DFT results

formula, case, functional, remark, result
amorphous oxide of Ga and Zn in the atomic ratio 1:5, "O atom (bonded to 1 Ga and 2 Zn; 3.64 Å from the defect) at interstitial H (charge +1; as a hydroxyl; nearest metals Zn at 2.3 Å, Zn at 2.4 Å, Zn at 2.4 Å, Ga at 2.6 Å and Zn at 3.1 Å)", DFT (r2SCAN), "not checked against measurements; a learned potential made the glass; includes a lasting rearrangement of the glass; without the cell's charged background, about 0.2 eV higher per unit of positive charge; with the core hole its sign may differ", initial-state O 1s binding energy relative to the average for oxygen in the defect-free film -0.32 eV; initial-state O 1s core-level binding energy shift relative to the same atom in the defect-free structure 0.11 eV
P-4m2 Si₃Ge with 7.5×10²⁰ Be atoms/cm³ occupying 2.08% of the Si positions, "long-range-ordered alloy, q = 0 dopant with periodic images, nearest neighbors 2 Si and 2 Ge, r2SCAN lattice of the undoped host, site point group mm2, no SOC", TASK on r²SCAN geometries, "the same calculation in HSE06 missed its lab check; another form is close in energy, and other methods may prefer it", "calculated Eg(doped) − Eg(undoped), taken between host-like band edges -0.096 eV"